* Ag2LiSbTe4 [I-42m]: BEEF-vdW volume 34.9 Å^3/atom
* TiMo2Al2 [P4/mbm]: r2SCAN+SOC volume 15.5 Å^3/atom
* Ba2TlPCl2 [P-6m2], -2.25% uniaxial strain along [1-100], other dimensions held: GW (G0W0@LDA) calculated direct gap Eg,dir 1.413 eV
* In3Bi3Se7S [R3m]: DFT (r2SCAN) volume 30.1 Å^3/atom
* BiCuHf2N4 [Cmcm]: HISS calculated Eg 1.06 eV
* In3GaAl6As6Sb4 [C2], uniaxial strain ε = -1% along [100]: hybrid DFT (HSE06) longest center-to-vertex distance in the Al coordination polyhedron 2.647 Å, average lateral strain 0.359 %
* HfMoCo2Si4 [Pmmm]: hybrid DFT (HSE06) N(E) within ~0.2 eV of EF 0.272 states/eV per atom, GH 38.01 GPa, VRH-averaged elastic modulus E 106.7 GPa, VRH Poisson's ratio 0.404, longitudinal sound speed in the polycrystalline material 5.431 km/s, shear sound speed (polycrystalline) 2.181 km/s
* FePt3Co8 [P2/m]: DFT (PBEsol) N(E) within ~0.4 eV of EF 1.135 states/eV per atom, spin polarization P close to the Fermi level -54.08 %, max. atomic spin moment ms 2.722 Bohr magnetons
* GaB3N4 [Imm2], under 6 GPa pressure: GFN1-xTB (tight binding) volume 9.4 Å^3/atom
* BaMn2Si2 [I4/mmm]: MACE-MPA-0 (machine-learned potential) (remark: doubtful: it relaxed to a cell whose proportions differ from the given one's by over 8%) E_f -0.27 eV/atom
* Cd4SnSe2Te3 [Imm2]: hybrid DFT (HSE06) calculated Eg 0.00 eV
* Nb4Mn4Ni4Zn3Ga [P-43m]: DFT (PBEsol) ρ 8.839 g/cm³, average nearest-neighbor distance 2.547 Å, lattice parameter a 5.898 Å, mean distance d_avg of the 8 nearest atoms from the Zn site 2.553 Å
* AlAsSSe3 [P1]: DFT (PBEsol) volume 25.4 Å^3/atom
* Sc2GeAt2 [R-3m], (0001) plane strained biaxially by -2%: HSE06+D3(BJ) (remark: doubtful) calculated direct gap Eg,dir 1.152 eV
* La3Rh2NiSn3 [P-62m]: DFT-LDA E_f -0.84 eV/atom
* Sr2GeS3 [C2/c]: WC E_f -1.65 eV/atom